Simulation summary

At the r2SCAN+rVV10 level, MnCrOCl5 [P1] shows a density of 3.04 g cm⁻³ and a cohesive energy per atom of 3.54 eV/atom.